HSE06+D3 predicts that HfSeH2 (space group R-3m) (-2% biaxial strain in the (0001) plane) has a lattice constant a of 3.387 Å, a lattice parameter c of 29.53 Å, a density of 8.813 g/cm^3, a mean nearest-neighbor separation of 2.159 Å, a shortest Se–neighbor distance in the first coordination shell of 2.620 Å and a largest Se–ligand distance in the first coordination shell of 2.823 Å.
r2SCAN gives SrPd2GeP (space group I4mm) a lattice constant a of 4.325 Å, a lattice parameter c of 9.995 Å, a density of 7.177 g/cm^3 and a mean nearest-neighbor separation of 2.621 Å.